{"compound": "NdSb (neodymium monoantimonide)", "space_group": "P4/mmm", "method": "r2SCAN+rVV10", "reflection dip wavelength λ_dip [nm]": 570, "reflectivity at the dip [%]": 47}
{"compound": "ZnMg₂Ca₂", "space_group": "Cmc2₁", "method": "DFT-r2SCAN", "ΔE_f [eV per atom]": -0.1}
{"compound": "Sc₂PTe", "space_group": "R3m", "method": "DFT-r2SCAN", "volume-specific absorption cross-section σ_abs/V of a small sphere in H₂O (400–700 nm) [μm²/μm³]": 12, "volume-specific absorption cross-section σ_abs/V of a small sphere in H₂O (700–1350 nm) [μm²/μm³]": 4.1}
{"compound": "Zn₂Pd₃Ti", "space_group": "P4/mmm", "method": "DFT-r2SCAN", "spectral extent of optical hyperbolicity [eV]": 0.00, "⟨ε_2^inter⟩ (800–2500 nm)": 39}